Simulation summary

[OFR2] Ni2CaBaSi2 (P4mm, No. 99): formation energy = -0.5 eV per atom
[LDA] As4Te3 (R-3m, No. 166) (remark: doubtful: it includes the strain energy of another functional's geometry): formation energy = 0.0 eV per atom